Stillinger-Weber (force field) gives Hg$_{8}$S$_{7}$Se (P3m1) a V/N of 25.5 Å³ per atom.
r2SCAN predicts that NbCrAlC (P-6m2) (+0.8% biaxial strain in the (11-20) plane) has a lattice strain perpendicular to the (11$\bar{2}$0) planes of -0.480 %.